crystal, space group, system, theory, result, lab value
spinel Y₂CaS₄, -, -, DFT (r2SCAN), modulus of rigidity 16 GPa; Young's modulus of elasticity 44 GPa, -
Ir₂Ni, "Pnma, No. 62", -, time-dependent r2SCAN, energy of the dominant peak in the electron energy-loss spectrum from time-dependent DFT 31.9 eV, -
Cs₂Er₂WO₁₂As₂, "P2₁2₁2₁, No. 19", -, PBE0, V/N 18.2 A^3/atom, -
Ga4Al2P4S3, Cmc21, (100) surface, DFT (r2SCAN), specific surface energy 0.59 J m-2, -
Au₃GdO₆, "C2/c, No. 15", -, r2SCANh, r2SCANh band gap 2.47 eV, -
ordered Sn₀.₇₅Ge₀.₂₅Te, "R3m, No. 160", "temperature: 600, bands: hse06, carriers: electrons, doping: 19", strained cells' stresses (r2SCAN), longitudinal (P-wave) modulus fed into AMSET 55 GPa, -
SnCs₂Br₂Cl₄, "I4/mmm, No. 139", -, G0W0 with spin-orbit coupling, calculated band gap Eg 4.69 eV, -
Bi₈Ba₇O₂₄, "P-4m2, No. 115", -, "r2SCAN, for the best-conducting or the mean polarisation", lowest plasmon energy for the most conductive or the average polarisation 1.70 eV, -
Au₂CaSi₂, "I4/mmm, No. 139", -, DFT-PBEsol, modulus of rigidity 39 GPa; Young's modulus of elasticity 105 GPa, -
MnV2O6, C2/m, -, r2SCAN+U, formation energy -2.33 eV per atom, "formation enthalpy -477.9 kcal/mol, or -2.303 eV/atom (powder, 298.15 K, from the elements, solution calorimetry)"
TaSb₃O₈ (011), "P-1, No. 2", -, r2SCAN+rVV10, specific surface energy 0.90 J m-2, -
Ga3AsS3, Pmn21, -, r2SCAN+rVV10, modulus of rigidity 27 GPa; Young's modulus of elasticity 68 GPa, -
Pt₃CaO₆, "Immm, No. 71", -, DFT (r2SCAN), "phononic thermal conductivity κph parallel to the crystallographic a axis at 300 K from the BTE at the r2SCAN level 9.51 W/mK; lattice thermal conductivity along the b axis at 300 K (BTE, r2SCAN) 12.49 W/mK; κL along c at 300 K (r2SCAN-BTE) 11.04 W/mK; phonon mean free path at 50% cumulative lattice thermal conductivity at 300 K (BTE, r2SCAN) 59.8 nm; average LTC at 300 K excluding isotope scattering, from r2SCAN Boltzmann transport calculations 11.08 W/mK; relative weight of four-phonon processes in the scattering of heat-conducting phonons at 300 K (r2SCAN Boltzmann transport) 9.0 %", -
Al₃ZnLaAs₄O, "P3m1, No. 156", -, DFT-PBEsol, V/N 21.4 A^3/atom, -
GdYO3, R-3, -, DFT (r2SCAN), V/N 14.9 A^3/atom, -
BeRuSi, "Fdd2, No. 43", temperature: 300, DFT (r2SCAN), κL along c at 300 K (r2SCAN-BTE) 20.67 W/mK; r2SCAN gain in phonon thermal conductivity at 300 K with all elements monoisotopic 6.5 %, -
Mo₂TiC₂, "P-3m1, No. 164", -, DFT-PBEsol, density ρ 7.82 g/cm³; energy relative to competing phases -30 meV per atom; total DOS at the Fermi energy 0.37 per eV per atom, -
RuW₂B₆, "Cmcm, No. 63", -, time-dependent r2SCAN, energy of the dominant peak in the electron energy-loss spectrum from time-dependent DFT 26.1 eV, -
BeBON, "R3m, No. 160", "temperature: 300, grain: 20", Boltzmann equation in the hybrid HSE06, "direction-averaged lattice thermal conductivity κ_lat at 300 K from the HSE06 phonon BTE 456.61 W/mK; lowest directional lattice thermal conductivity at 300 K from the Boltzmann transport equation with HSE06 301.12 W/mK; κL anisotropy (max/min) at 300 K from the HSE06 phonon BTE 1.77; mean relative phonon linewidth at 300 K (BTE, HSE06) 0.10 %; coherence fraction κC/κL at 300 K (HSE06, BTE) 0.12 %; orientation-averaged phonon thermal conductivity at 300 K for a crystallite size of 20 nm, calculated with the HSE06 hybrid functional 54.3 W/mK", -
B4 MgSe, -, -, DD-r2SCANH with spin-orbit coupling, "bandgap difference (lowest direct − fundamental, DD-r2SCANH) 0.00 eV", -
Sr4CrTiV2O12, Cmmm, -, "r2SCAN+U, with HSE06's ε∞", max. Gamma-point phonon frequency (incl. LO/TO splitting) 830 cm^-1; highest principal index of refraction 2.44, -
In₂PbTl₂S₅, "Cm, No. 8", -, DFT (r2SCAN), V/N 25.7 A^3/atom, -
ZnCuYAs₂, "P3m1, No. 156", -, DFT (r2SCAN), V/N 19.5 A^3/atom, -
Bi₃Ga₈Sb₅, "P1, No. 1", -, r2SCAN+rVV10, magnetic moment per atom 0.00 μB per atom, -